First-principles data

Compound	Symmetry	Case	Functional	Density of states within about 0.2 eV of the Fermi level [states/eV per atom]
NbMoAs2	P-6m2, #187	applied [1-100]–[11-20] shear of +3.6%	PBE	0.698
W3GaN	Pm-3m, #221	-	PBE	0.487